Computed values

We ran HSE06 on the (001) surface plane of La2Sr2O5 (Cmce) (10.2 Å film) and found that its CBM depth below vacuum is 1.1 eV.
When substitutional sulfur on the iodine site in a sheet of SrHI (1 in 8) is calculated with HISS (remark: doubtful), the CBM depth below vacuum is 5.3 eV.